| Crystal | Symmetry | Functional | Remark | Bulk-to-shear modulus ratio | Longitudinal speed of sound [km s⁻¹] | Shear sound velocity [km s⁻¹] | Mean sound speed [km s⁻¹] | Debye temperature θD [K] | Theoretical minimum κL [W m⁻¹ K⁻¹] |
|---|---|---|---|---|---|---|---|---|---|
| FeCoP2 | Pmc21 | r2SCAN meta-GGA | metallic, and in good metals electrons carry most of the heat | 1.45 | 7.78 | 4.66 | 5.15 | 685 | 1.9 |
| monoclinic La6P2TeSe3 | C2/m, monoclinic | r²SCAN+rVV10 | metallic, and in good metals electrons carry most of the heat | 1.83 | 4.55 | 2.56 | 2.85 | 276 | 0.57 |
| hexagonal Zr4AlC2Se | P-6m2, hexagonal | r2SCAN meta-GGA | metallic, and in good metals electrons carry most of the heat | 1.34 | 6.85 | 4.19 | 4.63 | 536 | 1.3 |
| monoclinic C5H13ClN2O2 | P2_1, monoclinic | r²SCAN+rVV10 | - | 2.46 | 4.97 | 2.55 | 2.86 | 420 | 1.4 |
| Ag5Ni2F12 | C2/m | r²SCAN+U | - | 4.00 | 3.58 | 1.55 | 1.75 | 217 | 0.65 |
| Zr4PtC2 | Cmcm | r2SCAN meta-GGA | metallic, and in good metals electrons carry most of the heat | 1.81 | 6.09 | 3.43 | 3.82 | 447 | 1.1 |
| hexagonal lutetium copper oxide (LuCuO2) | P6_3/mmc, hexagonal | r2SCAN meta-GGA | - | 3.45 | 4.93 | 2.26 | 2.54 | 311 | 0.89 |
| HfV2Se6 | C2/m | r²SCAN+rVV10 | metallic, and in good metals electrons carry most of the heat | 1.98 | 3.13 | 1.72 | 1.91 | 201 | 0.46 |
| Ba2YIn2Bi4 | C2/m | r²SCAN+rVV10 | metallic, and in good metals electrons carry most of the heat | 2.54 | 2.59 | 1.32 | 1.47 | 134 | 0.27 |
| VCo4Ge2 | R-3m | r2SCAN meta-GGA | metallic, and in good metals electrons carry most of the heat | 2.32 | 5.64 | 2.95 | 3.30 | 423 | 1.2 |
| tetragonal LaMgGa3 intermetallic | I-4m2, tetragonal | r2SCAN meta-GGA | metallic, and in good metals electrons carry most of the heat | 1.75 | 4.49 | 2.56 | 2.84 | 306 | 0.70 |
| trigonal ScZr2Co3 intermetallic | P-3m1, trigonal | r2SCAN meta-GGA | metallic, and in good metals electrons carry most of the heat | 1.75 | 5.68 | 3.23 | 3.59 | 423 | 1.1 |
| trigonal barium tantalum vanadium oxide (Ba3Ta2VO9) | P-3m1, trigonal | r²SCAN+U | - | 1.54 | 5.97 | 3.52 | 3.90 | 485 | 1.3 |
| monoclinic Ge3As2P | C2/m, monoclinic | r²SCAN+rVV10 | - | 1.34 | 3.77 | 2.31 | 2.55 | 267 | 0.58 |
| orthorhombic potassium manganese chloride (KMnCl3) | Pnma, orthorhombic | r²SCAN+U | - | 1.88 | 3.95 | 2.20 | 2.45 | 251 | 0.55 |
| hexagonal titanium tungsten phosphide (TiWP) | P-62m, hexagonal | r2SCAN meta-GGA | metallic, and in good metals electrons carry most of the heat | 1.91 | 6.26 | 3.47 | 3.87 | 475 | 1.2 |